Calculated properties

Calculations on orthorhombic InNaO6Te2 (Pbca) with PBE yield a formation energy of -1.31 eV atom⁻¹.

With revPBE+D3, we obtain for triclinic NaP2S6Yb (P-1) a formation energy of -0.88 eV atom⁻¹.

Measurements on CoI2 (P-3m1) find a formation enthalpy of -88.7 kJ/mol (298 K). Calculations on α-CoI2 (P-3m1) with r²SCAN yield a formation energy of -0.26 eV atom⁻¹.

In the lab, B8Na2O13 (P21/c) shows a formation enthalpy of -5902.8 kJ/mol, or -2.6599 eV/atom (298 K). With PBEsol, we obtain for monoclinic B8Na2O13 (P21/c) a formation energy of -2.45 eV atom⁻¹.

In experiments on ClIn (P213), the formation enthalpy is -44.5 kcal/mol (298 K). With HSE06, we obtain for alpha-ClIn a formation energy of -0.87 eV atom⁻¹.

Calculations on Cu2CdSiS4 (Pmn21) with HSE06+D3 yield a formation energy of -0.65 eV atom⁻¹.

With rVV10, we obtain for monoclinic S3Ti (P21/m) a formation energy of -1.03 eV atom⁻¹.

Calculations on TlSe-type InTe2Tl with rev-vdW-DF2 yield a formation energy of -0.35 eV atom⁻¹.

Experiment gives CaO4W (I41/a) a formation enthalpy of -2.8 eV/atom (298 K). With BEEF-vdW, with its ensemble's spread, we obtain for tetragonal CaO4W a formation energy of -2.71 eV atom⁻¹.

With revPBE, we obtain for tetragonal As2BaMn2 (I4/mmm) a formation energy of -0.68 eV atom⁻¹.

With r2SCANh, we obtain for YSAG (Al3O12Sc2Y3) a formation energy of -3.74 eV atom⁻¹.

In the lab, MgO5Ti2 (Cmcm) shows a formation enthalpy of -2509.3 kJ/mol (298 K, solution calorimetry). With HSE06, we obtain for pseudobrookite MgO5Ti2 a formation energy of -3.15 eV atom⁻¹.